formula  space group  method  calculated band gap E_g [eV]
Sr3TeS6  C2/m  hybrid DFT (HSE06)  0.90